Calculated properties

Formula & Symmetry & Case & Theory & Remark & Result \\
\hline
rhombohedral AgAuIn$_6$ & R-3m & lattice fixed to that of AuAgTl$_6$ & PBE & doubtful & average DOS within approximately ±0.2 eV of the Fermi level 0.429 states/eV per atom \\
hexagonal ordered Ta$_{0.5}$Nb$_{0.5}$C & P-6m2 & -2.4% biaxial (0001) strain at constant perpendicular cell length & LDA & - & average DOS within approximately ±0.2 eV of the Fermi level 0.718 states/eV per atom; average electron speed at the Fermi level 3.802 10⁵ m/s; elastic strain energy 30.29 meV per atom; ⟨σ$_∥$⟩ (tension positive) -19.05 GPa \\
trigonal CeOTe & P3m1 & -1.6% (11-20) biaxial strain & PBE & doubtful & average DOS within approximately ±0.2 eV of the Fermi level 0.733 states/eV per atom; spin polarisation near the Fermi level 26.86 % \\
Heusler Ni2MnSn & Fm-3m & - & WC & - & average DOS within approximately ±0.2 eV of the Fermi level 0.667 states/eV per atom; average electron speed at the Fermi level 4.377 10⁵ m/s; spin polarisation near the Fermi level -27.72 %; maximum atom-resolved spin moment 3.357 μ_B \\
C15 Co$_2$Lu & - & - & PBEsol & - & average DOS within approximately ±0.2 eV of the Fermi level 1.213 states/eV per atom; spin polarisation near the Fermi level -52.10 %; maximum atom-resolved spin moment 1.015 μ_B \\
SrCaNbZrO6 & F-43m & - & r2SCAN & - & average DOS within approximately ±0.2 eV of the Fermi level 0.213 states/eV per atom \\
cubic CoMo$_6$Pt & Pm-3 & - & PBEsol & - & average DOS within approximately ±0.2 eV of the Fermi level 1.145 states/eV per atom; spin polarisation near the Fermi level -21.16 % \\
cubic AsTe & Fm-3m & -0.5% (001) biaxial strain & rev-vdW-DF2 & - & average DOS within approximately ±0.2 eV of the Fermi level 0.562 states/eV per atom; average electron speed at the Fermi level 14.48 10⁵ m/s; elastic strain energy 0.684 meV per atom; ⟨σ$_∥$⟩ (tension positive) -0.813 GPa \\
orthorhombic Ag$_3$AuCu$_2$Sn$_2$ & Amm2 & -0.75% (001) biaxial strain & PBEsol & - & average DOS within approximately ±0.2 eV of the Fermi level 0.266 states/eV per atom; ⟨σ$_∥$⟩ (tension positive) -0.695 GPa \\
rhombohedral AsBrCd$_2$ & R-3m & lattice fixed to that of Cd$_2$AsI & LDA & - & average DOS within approximately ±0.2 eV of the Fermi level 0.226 states/eV per atom; average electron speed at the Fermi level 6.286 10⁵ m/s \\
orthorhombic ordered HgS$_{0.5}$Se$_{0.5}$ & Amm2 & - & PBE & - & average DOS within approximately ±0.2 eV of the Fermi level 0.401 states/eV per atom; average electron speed at the Fermi level 5.296 10⁵ m/s \\
simple cubic Bi & - & - & PBEsol & - & average DOS within approximately ±0.2 eV of the Fermi level 0.533 states/eV per atom; average electron speed at the Fermi level 17.21 10⁵ m/s \\